Within r2SCAN, Mg₂YAu in Cmcm is found to have a density of states within about 0.2 eV of the Fermi energy of 0.578 states/eV per atom.
the (110) Nb₃MoRu₂ surface in P4/mmm (thickness t = 4.5 Å) was studied in HLE17 (remark: doubtful), where its density of states within about 0.2 eV of the Fermi energy equals 0.949 states/eV per atom.
Within r²SCAN+SOC, the (110) Nb₃IrPt₂ surface in P4/mmm (thickness t = 7.9 Å) is found to have a density of states within about 0.2 eV of the Fermi energy of 1.020 states/eV per atom.
Within GAM, Au₈In in C2/m (remark: doubtful) is found to have a density of states within about 0.2 eV of the Fermi energy of 0.272 states/eV per atom.
The (010) surface of Hf2Ti3Ge4 in P21/c (10.3 Å film) was studied in PBEsol, where its density of states within about 0.2 eV of the Fermi energy equals 0.766 states/eV per atom.
A (110) slab of CaPdBi (thickness ~7 Å, Sr replacing the outermost Ca atoms) was studied in LDA (remark: doubtful), where its density of states within about 0.2 eV of the Fermi energy equals 0.705 states/eV per atom.
Co₃Ag₂Al in C2/m was studied in PBEsol+SOC, where its density of states within about 0.2 eV of the Fermi energy equals 0.865 states/eV per atom, its highest spin moment of any atom equals 1.693 Bohr magnetons and its maximum absolute local orbital moment equals 0.089 Bohr magnetons.
Within PBEsol, the (112̄0) Mg₄Pd₃Au surface in R3̄m (thickness t = 11.2 Å) is found to have a density of states within about 0.2 eV of the Fermi energy of 0.361 states/eV per atom.
A (110) slab of HfTa₂Mn₃ (thickness ~9 Å, Co replacing the outermost Mn atoms) was studied in HSE06, where its density of states within about 0.2 eV of the Fermi energy equals 0.367 states/eV per atom.
Within PBEsol, the (101) La₂Sc₄Ge₃O₂ surface in I4/mmm (thickness t = 8.4 Å) is found to have a density of states within about 0.2 eV of the Fermi energy of 0.667 states/eV per atom.
Within LDA, the (110) NiAl₄ surface in I4/mmm (thickness t = 3.9 Å) is found to have a density of states within about 0.2 eV of the Fermi energy of 0.528 states/eV per atom.
the (001) Pd₈AuZn₂ surface in C2/m (thickness t = 5.9 Å) was studied in PBEsol, where its density of states within about 0.2 eV of the Fermi energy equals 0.807 states/eV per atom.